Computed values

| Compound | Space group | Case | experiment | Method | Remark | Result |
|---|---|---|---|---|---|---|
| BaSrMn2O6 | P-6m2 | - | - | DFT (r2SCAN) | not the ground state | V/N 13.1 Å3/atom |
| Ga1 Sb1 | - | - | - | DFT (PBEsol) | - | V/N 28.5 Å3/atom |
| Hf2TaNi2Si3 | Cm | -0.8% biaxial strain in the (001) plane | - | SevenNet-0 (machine-learned potential) | - | elastic strain energy 1.471 meV/atom; average of the two in-plane principal stresses (tension taken as positive) -1.992 GPa |
| cubic perovskite CsCaF3 | Pm-3m | - | - | DFT (PBE) | - | V/N 19.3 Å3/atom |
| C1 In2 O1 | P3m1 | - | - | optB86b-vdW | - | average DOS within approximately ±0.2 eV of the Fermi level 0.202 states/eV per atom; average Fermi velocity 4.016 10⁵ m/s |
| Al2 Ga1 In1 O6 | Cm | (100) biaxial strain, ε_∥ = +4.5%, ε_⊥ = 0 | - | DFT (PBEsol) | - | elastic strain energy 50.42 meV/atom; average of the two in-plane principal stresses (tension taken as positive) 15.24 GPa |
| Cd1 Mg2 O4 Zn1 | P4/mmm | pressurized to 3 GPa | - | DFT (PBE) | - | V/N 11.0 Å3/atom |
| Ru4Pt | P-3m1 | -2% biaxial strain in the (0001) plane | - | DFT (r2SCAN) | - | perpendicular strain ε_⊥ along the (0001) normal 1.479 % |
| B1 Bi2 Ga1 | P3m1 | - | - | DFT (LDA) | - | formation enthalpy 0.55 eV atom⁻¹ |
| Cd4 S5 Te1 Zn2 | P3m1 | - | - | DFT (PBE) | - | lattice parameter a 4.166 Å; c-axis lattice parameter 20.41 Å; density ρ 4.700 g/cm³; average nearest-neighbor distance 2.487 Å |
| W2Mo2S7Se | - | sheet, +1% biaxial strain in its plane | - | DFT (PBEsol) | - | orientationally averaged effective hole mass (harmonic average) 2.510 m0 |
| AgAl | P-6m2 | +2.4% uniaxial strain along [0001], other dimensions held | - | DFT (PBE) | without LO-TO splitting | highest-frequency Γ mode without LO–TO splitting 227 cm-1 |
| Ni1 Ru1 Si4 | R3̄m | pressurized to 6 GPa | - | MACE-MPA-0 (machine-learned potential) | - | V/N 13.9 Å3/atom |
| MgCu2-type LaAl₂ | - | pressurized to 4.5 GPa | - | PET-OMAD-S (machine-learned potential) | - | frequency of the lowest Γ-point optical mode (negative values denote imaginary frequencies) 90.29 cm-1 |
| cubic LaAlO₃ | - | - | LaAlO3 (perovskite, R-3c): formation enthalpy = -3.7345 eV/atom (298 K) | DFT (PBE) | - | formation enthalpy -3.31 eV atom⁻¹ |
| pyrite-type TiO₂ | - | - | TiO2 (rutile, P42/mnm): density = 4.17 g/cm³ (given as specific gravity) | DFT (PBE) | - | density ρ 4.520 g/cm³; average nearest-neighbor distance 2.000 Å; lattice parameter a 4.896 Å; average of the 6 shortest interatomic distances from the Ti site 2.000 Å |
| Cu1 Pb1 S1 Te1 | R3m | - | - | rev-vdW-DF2 | - | average DOS within approximately ±0.2 eV of the Fermi level 0.612 states/eV per atom; average Fermi velocity 6.042 10⁵ m/s |
| Ge1 In1 Sb1 Te4 | - | 2D sheet, constrained to the GeBiSbTe₄ lattice | - | DFT (PBEsol) | doubtful | vacuum work function 4.51 eV |
| Ge2 Si2 Ti1 V1 | F222 | - | - | rev-vdW-DF2 | - | V/N 14.4 Å3/atom |
| Br1 Cl1 I1 Pb1 Rb1 | Pmmm | - | - | DFT (LDA) | - | bulk modulus B_0 29 GPa |
| O1 Se1 Ta1 | Cmmm | - | - | DFT (r2SCAN) | - | average DOS within approximately ±0.2 eV of the Fermi level 0.406 states/eV per atom |
| LaYSc2O6 | P-6m2 | - | - | DFT (PBE) | - | V/N 14.5 Å3/atom |
| Ga1 In4 P5 | Imm2 | +3% axial strain along [001] at fixed cross-section | unstrained Ga0.2In0.8P (alloy, F-43m): band gap = 1.54 eV (single crystal, 300 K, direct, absorption) | DFT (PBE) | - | calculated smallest direct gap 0.252 eV |
| Ga1 Li1 O2 | P4mm | - | Ga1 Li1 O2 (Pna21): band gap = 5.2 eV | HSEsol | - | calculated E_g 1.64 eV |
| Cd2SSe | P3m1 | - | - | DFT (LDA) | - | bulk modulus B_0 64 GPa |
| B1 In3 N6 Y2 | Cm | - | - | DFT (PBE) | - | electron effective mass 0.16 m0 |
| Li1 Na1 O1 | P4/nmm | (001) biaxial strain, ε_∥ = -2.4%, ε_⊥ = 0 | - | DFT (PBEsol) | - | elastic strain energy 6.600 meV/atom; average of the two in-plane principal stresses (tension taken as positive) -4.083 GPa |
| S3 Se1 Zr2 | - | 2D sheet | - | DFT (r2SCAN) | - | lattice parameter a 3.611 Å; b-axis lattice constant 6.248 Å; average nearest-neighbor distance 2.565 Å; geometric thickness (center to center of the outermost atoms) 3.237 Å; minimum first-shell distance around Se 2.670 Å; maximum first-shell bond length around selenium 2.750 Å |
| TiSn3S4Se4 | P3m1 | +1.5% biaxial strain in the (0001) plane | - | GLLB-SC | - | calculated smallest direct gap 0.954 eV |
| Ba1 O6 Pb1 Sn2 | P4/mmm | pressurized to 10 GPa | - | HSE06@PBE | - | calculated E_g 3.52 eV |
| As5 La1 Y4 | R3̄m | - | - | DFT (PBE) | - | calculated E_g 0.00 eV |
| Si4 Ti1 V1 | Amm2 | - | - | DFT (PBEsol) | - | lattice parameter a 3.552 Å; b-axis lattice constant 3.454 Å; c-axis lattice parameter 13.01 Å; density ρ 4.392 g/cm³; average nearest-neighbor distance 2.468 Å; minimum first-shell distance around Ti 2.542 Å |